Calculated properties

Crystal, Symmetry, Method, Volume [Å³/atom]
Ga2TeSeS, Cc, r2SCAN+rVV10, 25
Na₂CuAuBr₆, P1, r2SCAN+rVV10, 27
MgIn₃Sn₂, Cmmm, r²SCAN, 26
CaPd₄Al₈, I4/mmm, r²SCAN, 16